- monoclinic Sr₈Ni₈O₂₃ (strontium nickel oxide) [No. 6]: r²SCAN+U density 5.28 g/cm³, energy above competing phases 30 meV/atom
- orthorhombic cesium lead tribromide, gap: HSE06, wavelength: 589, thickness: 500: r²SCAN+rVV10 with independent particles and HSE06's gap spread of the onset of absorption between polarisations 0.17 eV, absorption coefficient at 589 nm 0.00 per μm, electronic permittivity by independent particles 3.91, Abbe number 17.5
- cubic Rb₂TlAlH₆ (rubidium thallium aluminum hydride) [No. 225]: HSE06 calculated least direct gap 2.69 eV
- tetragonal V₇O₈ (vanadium oxide) [No. 121]: r²SCAN+U density 5.23 g/cm³, energy above competing phases 25 meV/atom, states at Fermi level 0.40 per eV per atom